First-principles data

Compound; Symmetry; Method; Remark; Enthalpy of formation [eV atom⁻¹]
W-Ni-Au compound WNi₂Au; P4/mmm; r²SCAN-L; doubtful: it includes the strain energy of another functional's geometry; 0.06
Be-Zr compound BeZr; Cmcm; DFT (r2SCAN); -; -0.09
AlGa₄BP₆; P3m1; PET-MAD-S 1.6 (machine-learned potential); -; -0.42
Mg2ZnBi2; P3m1; DFT-PBEsol; -; -0.10
Mo-Au compound MoAu₂; Fd-3m; MS2; -; 0.70
cesium lead iodide (Cs₂PbI₄); C2/m; MACE-MPA-0 (machine-learned potential); -; -1.32
Y-Cu-Ag-Zn compound YCu₃AgZn₂; Fmm2; DFT-PBEsol; -; -0.21
vanadium tantalum oxide (VTaO₄); F222; DFT-PBEsol; not the ground state; -2.59